Task: estimate the RPBE//rev-vdW-DF2 result for the reaction SiIN(C(CH3)(NCH3))(CH3)* → SiN(C(CH3)(NCH3))(CH3)* + I* on Sc/Si-terminated ScSi(010) (axes c < a < b) (remark: not checked against measurements; the program warned about an electronic state).
Answer: reaction energy (each species adsorbed separately) -1.60 eV

Q: What does LAK on r2SCAN geometries give for an H atom (neighbours In at 1.89 Å (which has 5 O), In at 1.96 Å (5 O); nearest O at 2.48 and 2.60 Å) at an O vacancy holding two H (charge +2; as one H on metal and a hydroxyl; the missing O was bonded to 3 In and 1 Ga; nearest metals In at 2.1 Å, Ga at 2.1 Å, In at 2.4 Å, In at 2.6 Å and In at 3.3 Å) in amorphous In-Ga mixed oxide with a molar In-to-Ga ratio of 2:1 (remark: such values missed their lab check, which had only other elements; a learned potential made the glass)?
A: The quadrupole coupling C_Q of ²H is 0.040 MHz and the field-gradient asymmetry η is 0.85.

Q: What does scalar-relativistic r2SCAN give for an isolated C⁰–Zn⁰ atom pair (lowest unrestricted SCF solution located)?
A: The expectation value of S² (0.125 Å apart) is 0.00, the expectation value of S² (0.15 Å apart) is 0.00, the expectation value of S² (0.2 Å apart) is 0.00, the expectation value of S² (0.25 Å apart) is 0.00, the expectation value of S² (0.3 Å apart) is 0.00 and the expectation value of S² (0.35 Å apart) is 0.00.

Q: What does transition-state theory on optB88-vdW//r2SCAN+rVV10 give for the reaction NH2* + phenol → OPh* + NH3 on amorphous Si3N4 with 4.3 NH2 and 4.3 NH per nm² (1.16 nm² cell, gas at 10 Pa) (remark: not checked against measurements; its edge-sharing tetrahedra may be unusually reactive; one patch of a glass that a learned potential made; the slab has a lower form; with estimated vibrations)?
A: The Arrhenius activation energy of desorption of the gaseous product (250 °C) is 0.48 eV and the log10 of the rate constant of desorption of the gaseous product in s⁻¹ (250 °C) is 11.6.

Q: What does r2SCAN+rVV10 give for an adsorbed Cu4 cluster on fully passivated Si(100)-(2×1) with one Si–OH and one Si–H bond per dimer and every OH on the same side of the dimer row (unreacted on the surface) (remark: this method missed its lab check; an atom lies within the surface; may include a change of the surface itself; rests on an intact structure that is metastable against reacting with the surface; the flat form isn't level)?
A: The energy of the heaped or upright form less the flat-lying form is 0.09 eV.

Q: What does PBE0-D3(BJ)/SMD//B3LYP-D4 give for the cleavage of the Si–Ge bond by aqueous F⁻ in the SiH(OH)₂-GeH₃ cluster model of SiGe (with 3 extra explicit water molecules and 1 M etchant, via an associative route) (remark: this method missed its lab check; ωB97M-V's barriers for Ge and SiGe are far above those from measured etch rates)?
A: The Gibbs energy barrier at 25 °C (largest rise from the reactants or any minimum reached first) is 45.7 kJ/mol and the log10 of the Eyring rate per bond in s⁻¹ (25 °C, 1 mol/L of etchant) is 4.8.

Q: What does r²SCAN give for an O atom (bonded to 1 In and 2 Zn; to 2 In and 2 Zn without the defect; 3.02 Å from the defect) at interstitial H (charge -1; as H on metal; nearest metals Ga at 1.6 Å, Zn at 2.0 Å, Ga at 2.7 Å, Ga at 2.8 Å and Zn at 3.0 Å) in amorphous InGaZnO4 (cooled at 3 K/ps) (remark: such values missed their lab check; a learned potential made the glass; usually not the lowest form at this charge)?
A: The quadrupole coupling C_Q of ¹⁷O is 4.26 MHz and the field-gradient asymmetry η is 0.58.

Q: What does HSE06 on r2SCAN geometries give for Ge-doped InP (F-43m, 7.3×10²⁰ cm⁻³, 3.7% of In sites substituted) (periodic doping, neutral charge state, lattice vectors held at pristine r2SCAN+rVV10 values, SOC off) (remark: this method missed its lab check)?
A: The theoretical change in the band gap (undoped host with as many electrons in jellium) is -0.043 eV, the rise of the absorption edge (undoped host with as many electrons in jellium) is 1.085 eV, the optical effective mass (undoped host with as many electrons in jellium) is 0.271 m_e and the unscreened plasma energy (undoped host with as many electrons in jellium) is 1.92 eV.

Q: What does B3LYP-D4/C-PCM with no outer waters give for [W(OH)₂(H₂O)₄]²⁺ dissolved in water (octahedral, S = 1)?
A: The highest harmonic wavenumber is 3797 cm-1.

Q: What does ωB97M-V/SMD//B3LYP-D4 give for the aqueous cleavage of the Sb-O bond of Sb(OH)2-OSb(OH)2 (a cluster model of the native oxide of a III-V compound of Sb) by water (pure water, 3 explicit water molecules added, associative alternative to the lowest pathway identified) (remark: this method missed its lab check; rough, as a constrained structure stands in for a saddle)?
A: The Gibbs energy barrier at 25 °C (largest rise from the reactants or any minimum reached first) is 86.0 kJ/mol.

Q: What does r2SCAN+rVV10 give for initially bare Ir(100), after adsorbing 10.2 H per nm² (1.18 nm² cell)?
A: The mean Bader charge (added H bonded to 2 Ir) is -0.14 e and the mean H-Ir bond length (added H bonded to 2 Ir) is 1.787 Å.

Task: estimate the optB88-vdW//rev-vdW-DF2 result for the surface reaction NH₂NH_ads → NHNH_ads + H_ads on Ru(0001) with 9.8 × 10¹⁴ cm⁻² of preadsorbed F (supercell area of 1.02 nm²) (remark: the same calculation in rev-vdW-DF2 missed its lab check on clean surfaces' barriers).
Answer: activation barrier from the adsorbed reactant 2.06 eV, reverse activation barrier from the separately adsorbed products 1.03 eV and energy of the transition state less that on the clean surface, both relative to the gas 0.17 eV